Simulation summary

crystal  space group  theory  result
tetragonal B3 Ba5 Na1 O9 Te1  I4/mcm  HSE06  ΔH$_f$ -2.67 eV/atom
tetragonal Hg2 Ru6 Ta11  P4/nmm  PBEsol  V/N 16.8 Å3/atom
tetragonal Ni1 Pd1 Pt2  P4/mmm  r2SCAN  bulk modulus K 230 GPa
orthorhombic Co1 Ga1 Y1  Pnma  r2SCAN  ΔH$_f$ -0.46 eV/atom
orthorhombic Al2 C2 Sr1(101)  Fddd  r2SCAN  surface energy σ 1.12 J/m²
hexagonal As2 Ca1 O6  P6$_3$/mcm  r2SCAN  V/N 11.6 Å3/atom
monoclinic Ba14 Cs1 Gd1 Ni16 O32  Pm  r2SCAN+U  ΔH$_f$ -1.98 eV/atom
monoclinic Li2 Mg1 Se1 Si1 Te3  Pc  HSE06  calculated direct band gap 2.81 eV; calculated fundamental gap including spin–orbit effects 2.54 eV